Within DFT-PBEsol, the (100) surface plane of monoclinic Au5Li2 [C2/m, No. 12] (t_film = 9.4 Å) is found to have an average nearest-neighbour interatomic distance of 2.720 Å, a distance between the top and bottom atomic planes of the slab of 8.257 Å and a smallest interatomic separation of 2.676 Å.
The (11-20) surface plane of rhombohedral CuPrO2 [R-3m, No. 166] (t_film = 3.7 Å) was studied in DFT-PBE, where its average nearest-neighbour interatomic distance equals 1.905 Å, its distance between the top and bottom atomic planes of the slab equals 1.720 Å and its smallest interatomic separation equals 1.802 Å.
The (100) surface plane of tetragonal MnCuKS2 [I-4m2, No. 119] (t_film = 3.9 Å) was studied in DFT-PBEsol, where its average nearest-neighbour interatomic distance equals 2.418 Å, its distance between the top and bottom atomic planes of the slab equals 4.796 Å and its smallest interatomic separation equals 2.208 Å.
Within DFT-PBE, the (111) surface of Ir2P [Fm-3m] (6.5 Å film) is found to have an average nearest-neighbour interatomic distance of 2.380 Å, a distance between the top and bottom atomic planes of the slab of 4.589 Å and a smallest interatomic separation of 2.378 Å.
Within PBE+D3(BJ), a two-dimensional (2D) nanosheet of monoclinic In3Se2S [Cm, No. 8] (layer count 2) is found to have an average nearest-neighbour interatomic distance of 2.603 Å, a vertical height h between the lowest and highest atoms of 13.68 Å and an average interlayer spacing of 8.243 Å.
Within DFT-PBEsol, the (111) surface of Au [Im-3m] (17.8 Å film) is found to have an average nearest-neighbour interatomic distance of 2.747 Å, a distance between the top and bottom atomic planes of the slab of 16.37 Å and a smallest interatomic separation of 2.679 Å.
The (110) surface plane of B1 lead sulfide (t_film = 4.2 Å) was studied in DFT-PBEsol, where its average nearest-neighbour interatomic distance equals 2.699 Å, its distance between the top and bottom atomic planes of the slab equals 2.019 Å and its smallest interatomic separation equals 2.699 Å.
Within DFT-PBE, the (11-20) surface plane of hexagonal VHfN2 [P-6m2, No. 187] (t_film = 5.9 Å) is found to have an average nearest-neighbour interatomic distance of 1.998 Å, a distance between the top and bottom atomic planes of the slab of 4.582 Å and a smallest interatomic separation of 1.886 Å.